First-principles data

At the HSE06 level, Rh2 Te6 V1 (#12) shows a calculated bandgap energy of 0.00 eV.
According to r2SCAN+rVV10, Bi2 In3 Mg1 (#141) has a lightness (L*) of 87, an a* of 0.00, a CIELAB b* of -1 and a CIELAB chroma C* of 1.
At the r²SCAN level, Ag3 Ba1 Ga2 (#191) shows a volume-normalized absorption cross section of a small nanosphere in water (400–700 nm) of 25 μm²/μm³ and a volume-normalized absorption cross section of a small nanosphere in water (700–1350 nm) of 4.3 μm²/μm³.
At the r²SCAN level, Ag3 In1 Mg4 (#123) shows a reflectance (λ = 450 nm) of 83 %, a reflectance (λ = 550 nm) of 82 %, a reflectance (λ = 633 nm) of 82 % and a reflectance (λ = 650 nm) of 82 %.
According to r²SCAN, Sr2PdGe (Amm2) has an absolute value of the nuclear quadrupole coupling constant of germanium of 17.7 MHz and a frequency of the uppermost Ge NQR line of 2.92 MHz.
According to r²SCAN, VRh6Pt (P4/mmm) has a DOS at the Fermi level (SOC included) of 1.03 per eV per atom and an E_coh with spin-orbit coupling of 5.38 eV per atom.
According to r²SCAN, Au2 Cu2 Pt1 (#65) has a lightness (L*) of 82, an a* of 1, a CIELAB b* of 5 and a CIELAB chroma C* of 5.
According to HSE06, C9H10NO9Sm (#2) (remark: 4f levels left out) has a calculated bandgap energy of 3.74 eV.